First-principles data

At the r2SCAN level, monoclinic PtAgZn$_{4}$ (C2/m, no. 12) shows a rigidity modulus of 35.8 GPa, an E of 98.0 GPa, a transverse contraction ratio of 0.37, a calculated density of 10.7 g/cm3, a bulk modulus (K) of 125 GPa and a universal anisotropy of 2.5.

At the r2SCAN level, orthorhombic ScZr$_{2}$PdCu$_{2}$Al$_{3}$ (Amm2, no. 38) shows a rigidity modulus of 63.5 GPa, an E of 163 GPa, a transverse contraction ratio of 0.29, a calculated density of 5.91 g/cm3, a bulk modulus (K) of 127 GPa and a universal anisotropy of 0.64.

At the r2SCAN level, monoclinic ordered AuIn$_{0.5}$Ga$_{0.5}$O$_{3}$ (C2/c, no. 15) shows a rigidity modulus of 60.3 GPa, an E of 161 GPa, a transverse contraction ratio of 0.33, a calculated density of 9.40 g/cm3, a bulk modulus (K) of 144 GPa and a universal anisotropy of 3.6.

At the r2SCAN+rVV10 level, cubic ordered GaSb$_{0.75}$As$_{0.25}$ (P-43m, no. 215) shows a rigidity modulus of 37.1 GPa, an E of 92.1 GPa, a transverse contraction ratio of 0.24, a calculated density of 5.55 g/cm3, a bulk modulus (K) of 59.4 GPa and a universal anisotropy of 0.41.

According to r2SCAN+U+rVV10, monoclinic CoMn$_{2}$O$_{6}$ (C2/m, no. 12) has a rigidity modulus of 49.5 GPa, an E of 123 GPa, a transverse contraction ratio of 0.24, a calculated density of 4.75 g/cm3, a bulk modulus (K) of 46.0 GPa and a universal anisotropy of 12.

According to r2SCAN+rVV10, monoclinic C$_{36}$H$_{42}$Cr (C2, no. 5) has a rigidity modulus of 5.5 GPa, an E of 14.1 GPa, a transverse contraction ratio of 0.27, a calculated density of 1.32 g/cm3, a bulk modulus (K) of 10.0 GPa and a universal anisotropy of 1.5.

At the r2SCAN level, tetragonal MgZn$_{2}$BeO$_{4}$ (I-42m, no. 121) shows a rigidity modulus of 61.6 GPa, an E of 164 GPa, a transverse contraction ratio of 0.33, a calculated density of 4.58 g/cm3, a bulk modulus (K) of 158 GPa and a universal anisotropy of 1.4.

According to r2SCAN, tetragonal CaPd$_{5}$Si (P4/mmm, no. 123) has a rigidity modulus of 47.6 GPa, an E of 127 GPa, a transverse contraction ratio of 0.34, a calculated density of 8.74 g/cm3, a bulk modulus (K) of 132 GPa and a universal anisotropy of 0.63.

According to r2SCAN, tetragonal SrCr$_{2}$As$_{2}$ (I4/mmm, no. 139) has a rigidity modulus of 29.5 GPa, an E of 75.6 GPa, a transverse contraction ratio of 0.28, a calculated density of 5.43 g/cm3, a bulk modulus (K) of 58.0 GPa and a universal anisotropy of 0.20.

At the r2SCAN level, hexagonal ScCu$_{2}$Zn (P6$_{3}$/mmc, no. 194) shows a rigidity modulus of 40.9 GPa, an E of 109 GPa, a transverse contraction ratio of 0.33, a calculated density of 6.55 g/cm3, a bulk modulus (K) of 110 GPa and a universal anisotropy of 0.20.

According to r2SCAN, TmCu2In (Fm-3m) has a rigidity modulus of 47.2 GPa, an E of 122 GPa, a transverse contraction ratio of 0.30, a calculated density of 9.87 g/cm3, a bulk modulus (K) of 100 GPa and a universal anisotropy of 0.43.

According to r2SCAN, orthorhombic Co$_{5}$NiPt$_{4}$ (Pmmm, no. 47) has a rigidity modulus of 92.9 GPa, an E of 245 GPa, a transverse contraction ratio of 0.32, a calculated density of 14.6 g/cm3, a bulk modulus (K) of 226 GPa and a universal anisotropy of 2.0.

According to r2SCAN, YV2Ge2 (I4/mmm) has a rigidity modulus of 58.0 GPa, an E of 147 GPa, a transverse contraction ratio of 0.26, a calculated density of 6.35 g/cm3, a bulk modulus (K) of 101 GPa and a universal anisotropy of 3.3.

Measurements on V6O13 (C2/m) find a density of 3.92 g/cm³. According to r2SCAN+U, V6O13 (Fmmm) has a rigidity modulus of 67.1 GPa, an E of 179 GPa, a transverse contraction ratio of 0.33, a calculated density of 3.95 g/cm3, a bulk modulus (K) of 173 GPa and a universal anisotropy of 0.44.

According to r2SCAN, alpha-BaZn$_{2}$As$_{2}$ has a rigidity modulus of 34.6 GPa, an E of 86.9 GPa, a transverse contraction ratio of 0.26, a calculated density of 5.99 g/cm3, a bulk modulus (K) of 58.8 GPa and a universal anisotropy of 0.14.

At the r2SCAN level, hexagonal Ta$_{2}$AuC (P6$_{3}$/mmc, no. 194) shows a rigidity modulus of 90.3 GPa, an E of 240 GPa, a transverse contraction ratio of 0.33, a calculated density of 16.1 g/cm3, a bulk modulus (K) of 232 GPa and a universal anisotropy of 0.01.

According to r2SCAN, monoclinic RhPt$_{2}$Zn$_{6}$ (C2/m, no. 12) has a rigidity modulus of 54.9 GPa, an E of 146 GPa, a transverse contraction ratio of 0.33, a calculated density of 11.7 g/cm3, a bulk modulus (K) of 146 GPa and a universal anisotropy of 1.4.

According to r2SCAN, CrTiVTe4 (Cm) has a rigidity modulus of 27.1 GPa, an E of 69.1 GPa, a transverse contraction ratio of 0.27, a calculated density of 6.19 g/cm3, a bulk modulus (K) of 50.5 GPa and a universal anisotropy of 0.76.

At the r2SCAN level, tetragonal MoNi$_{6}$Pd (P4/mmm, no. 123) shows a rigidity modulus of 94.7 GPa, an E of 249 GPa, a transverse contraction ratio of 0.31, a calculated density of 9.91 g/cm3, a bulk modulus (K) of 223 GPa and a universal anisotropy of 0.65.

At the r2SCAN level, tetragonal Ca$_{2}$IrZn$_{7}$ (P-4m2, no. 115) shows a rigidity modulus of 24.5 GPa, an E of 66.2 GPa, a transverse contraction ratio of 0.35, a calculated density of 6.74 g/cm3, a bulk modulus (K) of 74.1 GPa and a universal anisotropy of 1.5.

At the r2SCAN level, orthorhombic ScPtCu (Cmcm, no. 63) shows a rigidity modulus of 48.7 GPa, an E of 132 GPa, a transverse contraction ratio of 0.35, a calculated density of 10.8 g/cm3, a bulk modulus (K) of 147 GPa and a universal anisotropy of 0.51.

When SbSeI (Pnma) is measured, the density is 5.8 g/cm³ (single crystal). At the r2SCAN+rVV10 level, orthorhombic antimony selenoiodide (Pnma, no. 62) shows a rigidity modulus of 11.0 GPa, an E of 28.1 GPa, a transverse contraction ratio of 0.28, a calculated density of 5.66 g/cm3, a bulk modulus (K) of 20.0 GPa and a universal anisotropy of 1.1.

In experiments on AgSbF6 (Ia-3), the density is 4.75 g/cm³ (KSbF6 type, cubic, pycnometry). According to r2SCAN, cubic silver hexafluoroantimonate(V) (Ia-3, no. 206) has a rigidity modulus of 12.6 GPa, an E of 33.8 GPa, a transverse contraction ratio of 0.34, a calculated density of 4.97 g/cm3, a bulk modulus (K) of 35.7 GPa and a universal anisotropy of 0.01.

According to r2SCAN+rVV10, orthorhombic Ca$_{2}$LaIr (Cmcm, no. 63) has a rigidity modulus of 17.7 GPa, an E of 44.6 GPa, a transverse contraction ratio of 0.26, a calculated density of 5.50 g/cm3, a bulk modulus (K) of 29.5 GPa and a universal anisotropy of 0.44.